Ba2NiRuGa6 [R-3m] / r²SCAN / unscreened plasma energy of free electrons: 1.99 eV / least unscreened plasma energy over polarisations: 1.68 eV / lowest plasmon: 12.28 eV / sunlight absorbed by an opaque piece: 46 % / daylight through a 10 nm film: 24 % / width of hyperbolic range: 0.00 eV
YRh6Zn5 [Immm] / r²SCAN / unscreened plasma energy of free electrons: 4.70 eV / least unscreened plasma energy over polarisations: 4.25 eV / lowest plasmon: 12.87 eV / plasmonic quality −ε1/ε2 at 633 nm: 0.04 / sunlight absorbed by an opaque piece: 41 % / daylight through a 10 nm film: 28 %
Ti3SbS8 [R-3m] / r²SCAN+rVV10 / unscreened plasma energy of free electrons: 1.59 eV / least unscreened plasma energy over polarisations: 0.21 eV / lowest plasmon: 8.10 eV / interband onset: 0.60 eV / sunlight absorbed by an opaque piece: 64 % / daylight through a 10 nm film: 48 %
LaRhPO [P4/nmm] / r²SCAN / unscreened plasma energy of free electrons: 3.41 eV / least unscreened plasma energy over polarisations: 0.26 eV / lowest plasmon: 14.52 eV / sunlight absorbed by an opaque piece: 62 % / daylight through a 10 nm film: 41 % / width of hyperbolic range: 0.47 eV
Ba3AuIn3Ge2 [P-62m] / r²SCAN / unscreened plasma energy of free electrons: 2.39 eV / least unscreened plasma energy over polarisations: 2.08 eV / lowest plasmon: 10.50 eV / plasmonic quality −ε1/ε2 at 633 nm: 0.15 / sunlight absorbed by an opaque piece: 42 % / daylight through a 10 nm film: 22 %
CaIr2Al2 [P4/nmm] / r²SCAN / unscreened plasma energy of free electrons: 3.97 eV / least unscreened plasma energy over polarisations: 2.61 eV / lowest plasmon: 17.53 eV / sunlight absorbed by an opaque piece: 40 % / daylight through a 10 nm film: 21 % / width of hyperbolic range: 0.00 eV
LiTlTeS3 [Cmcm] / r²SCAN / unscreened plasma energy of free electrons: 2.24 eV / least unscreened plasma energy over polarisations: 0.45 eV / lowest plasmon: 18.03 eV / sunlight absorbed by an opaque piece: 60 % / daylight through a 10 nm film: 34 % / width of hyperbolic range: 0.55 eV
Au [R-3m] / r²SCAN / unscreened plasma energy of free electrons: 9.14 eV / lowest plasmon: 22.54 eV / interband onset: 2.05 eV / plasmonic quality −ε1/ε2 at 633 nm: 7.2 / sunlight absorbed by an opaque piece: 20 % / daylight through a 10 nm film: 59 % [measured: Au (Fm-3m): plasma energy = 9.06 eV (Drude fit to measured dielectric function)]
La2Rh4Ga3Al [P-4m2] / r²SCAN / unscreened plasma energy of free electrons: 3.79 eV / least unscreened plasma energy over polarisations: 3.02 eV / lowest plasmon: 13.43 eV / sunlight absorbed by an opaque piece: 40 % / daylight through a 10 nm film: 23 % / width of hyperbolic range: 0.00 eV
Zr6IrGe2 [P-62m] / r²SCAN / unscreened plasma energy of free electrons: 3.14 eV / least unscreened plasma energy over polarisations: 2.41 eV / lowest plasmon: 17.52 eV / plasmonic quality −ε1/ε2 at 633 nm: 0.00 / sunlight absorbed by an opaque piece: 42 % / daylight through a 10 nm film: 23 %
Mg3Pd2Ga4 [C2/m] / r²SCAN / unscreened plasma energy of free electrons: 6.10 eV / least unscreened plasma energy over polarisations: 5.38 eV / lowest plasmon: 14.05 eV / plasmonic quality −ε1/ε2 at 633 nm: 0.39 / sunlight absorbed by an opaque piece: 32 % / daylight through a 10 nm film: 21 %
Mg2Rh5AlSi2 [P4/mbm] / r²SCAN / unscreened plasma energy of free electrons: 3.07 eV / least unscreened plasma energy over polarisations: 2.30 eV / lowest plasmon: 20.09 eV / plasmonic quality −ε1/ε2 at 633 nm: 0.09 / sunlight absorbed by an opaque piece: 45 % / daylight through a 10 nm film: 33 %
Zr2IrCu [Fm-3m] / r²SCAN / unscreened plasma energy of free electrons: 4.55 eV / lowest plasmon: 14.17 eV / plasmonic quality −ε1/ε2 at 633 nm: 0.57 / sunlight absorbed by an opaque piece: 42 % / daylight through a 10 nm film: 44 % / mean interband ε2 from 800 to 2500 nm: 42
Ni2TiSi [P63/mmc] / r²SCAN / unscreened plasma energy of free electrons: 2.97 eV / least unscreened plasma energy over polarisations: 2.06 eV / lowest plasmon: 17.08 eV / sunlight absorbed by an opaque piece: 48 % / daylight through a 10 nm film: 17 % / width of hyperbolic range: 0.03 eV
V3Te4 [C2/m] / r²SCAN / unscreened plasma energy of free electrons: 1.71 eV / least unscreened plasma energy over polarisations: 1.39 eV / lowest plasmon: 17.97 eV / sunlight absorbed by an opaque piece: 64 % / daylight through a 10 nm film: 42 % / width of hyperbolic range: 0.00 eV
CaRh3Sn2 [P6/mmm] / r²SCAN / unscreened plasma energy of free electrons: 4.91 eV / least unscreened plasma energy over polarisations: 2.74 eV / lowest plasmon: 14.16 eV / plasmonic quality −ε1/ε2 at 633 nm: 0.72 / sunlight absorbed by an opaque piece: 39 % / daylight through a 10 nm film: 37 %